{"compound": "cubic Cu", "space_group": "Fm-3m", "system": "atomic Br adsorbate on the (100)-oriented surface, unreconstructed, with the step along [011], on the vicinal (9 -1 1) surface with terraces 11.4 Å wide, one Br per 7.6 Å of step", "method": "GGA-PBEsol", "remark": "the same calculation in r2SCAN+rVV10 missed its lab check; the binding is too near zero to tell its sign", "step binding energy (most stable step site vs. most stable terrace site, positive if the step is favored) [eV]": 0.05, "change in step energy per unit length on moving Br from the terrace to the step [meV/Å]": -6, "base-10 logarithm of the occupation of the most favourable step site relative to the most favourable terrace site (dilute Boltzmann approximation, 25 °C)": 0.8, "base-10 logarithm of the occupation of the most favourable step site relative to the most favourable terrace site (dilute Boltzmann approximation, 200 °C)": 0.5, "base-10 logarithm of the occupation of the most favourable step site relative to the most favourable terrace site (dilute Boltzmann approximation, 400 °C)": 0.4}